First-principles data

According to OFR2, Nb₂InAlO₈ [P2, #3] has an excess enthalpy over a mechanical mixture of P2/c InNbO₄ and P2/c AlNbO₄ of 28.26 meV per atom.